Calculated properties

| compound | space group | system | theory | remark | surface energy [J/m²] |
|---|---|---|---|---|---|
| Al3Nb5 | I4/mcm | (101) face, 9.1 Å film | GGA-PBEsol | - | 2.30 |
| Hf3Lu4O12 | P-1 | (110) face, 7.8 Å film | HSE12s | doubtful: it includes the strain energy of another functional's geometry | 1.32 |
| MoNb | Fd-3m | (311) face, 7.7 Å film | r2SCAN+rVV10 | - | 3.41 |
| W4Ti3 | R-3m | (0001) face, 6.3 Å film | r2SCAN+SOC | - | 3.50 |
| CuIr2Nb | I4/mmm | (100) face, 3.9 Å film | PET-OMAD-S (machine-learned potential) | - | 2.90 |
| PdRb2H4 | P4_2/mnm | (100) face, 11.6 Å film | HISS | doubtful: it includes the strain energy of another functional's geometry | 0.19 |
| AlAgZr | I4mm | (110) face, 10.7 Å film | GGA-PBEsol | - | 1.60 |
| CoLiNa2H6 | P-3m1 | (11-20) face, 7.5 Å film | r²SCAN | - | 0.47 |
| AgTi3 | P4/nmm | (100) face, 7.2 Å film | EAM (force field) | doubtful: the cells may differ in a second way, such as a distortion that only some of them made, so their differences needn't come from the stated change | 1.40 |
| ScRuCoP2 | I-4m2 | (100) surface, 3.8 Å film | MS0 | doubtful: it includes the strain energy of another functional's geometry | 1.88 |
| SnMg3Se4 | I-42m | (100) face, 12.3 Å film | MS0 | doubtful: it includes the strain energy of another functional's geometry | 0.80 |
| kotulskite (palladium monotelluride) | - | (10-10) face, 3.6 Å film | GGA-PBEsol | - | 0.48 |
| GaIn4Ti5 | P4/mmm | (110) face, 8.3 Å film | r2SCAN+D3(BJ)-ATM | - | 1.61 |
| Rb2Se5 | C2/m | (010) face, 17.0 Å film | HSE | - | 0.20 |
| Zr6Mn7 | R-3m | (10-11) surface, 8.4 Å film | GGA-PBEsol | doubtful: the cells may be in different spin or electronic states, so their differences needn't come from the stated change | 2.43 |
| HgCd5O6 | C2/m | (010) face, 5.0 Å film | HSE | doubtful: it includes the strain energy of another functional's geometry | 1.48 |
| PtNiZn3 | C2/c | (010) surface, 13.6 Å film | r2SCAN+rVV10 | - | 1.33 |
| Sc2KRbAs2O | I4mm | (100) face, 4.3 Å film | GGA-PBEsol | - | 0.70 |
| Zn3SSe2 | Cc | (010) face, 5.9 Å film | HSE | - | 0.44 |
| AuFeSr2O6 | R-3 | (11-20) face, 5.6 Å film | GGA-PBEsol | not the ground state | 0.48 |
| Cu2BeI4 | I-42m | (101) face, 5.3 Å film | HSE | - | 0.07 |
| Ni2SnSb | Pmmn | (001) surface, 13.5 Å film | HSE | doubtful: it includes the strain energy of another functional's geometry | 1.20 |
| LaOH | R-3m | (11-20) face, 10.0 Å film | r2SCAN+D4+SOC | - | 1.02 |
| VNb2Se4 | C2/m | (010) face, 6.9 Å film | LDA | not the ground state; doubtful: it includes the strain energy of another functional's geometry | 1.21 |
| Cd4MgS3Se2 | R3m | (11-20) face, 4.2 Å film | GGA-PBEsol | - | 0.35 |
| In7Pd2Ca | I4/mmm | (100) face, 9.2 Å film | rev-vdW-DF2 | doubtful: it includes the strain energy of another functional's geometry | 0.82 |
| Cu2LaF6 | C2/m | (110) face, 14.7 Å film | r²SCAN | - | 0.35 |
| Ni6TiGe6 | P6/mmm | (10-11) face, 3.8 Å film | LDA | doubtful: it includes the strain energy of another functional's geometry | 1.67 |
| RhIrW2 | I4/mmm | (100) face, 5.8 Å film | r2SCAN+D3(BJ) | - | 4.08 |
| MgLiFrTe2 | I-4m2 | (100) face, 11.5 Å film | HSE | - | 0.41 |
| germanium dioxide (GeO2) | C2/m | (001) face, 10.5 Å film | r²SCAN | - | 0.71 |
| Hf2AsP | P6_3/mmc | (11-20) face, 5.5 Å film | r²SCAN | doubtful: it includes the strain energy of another functional's geometry | 1.79 |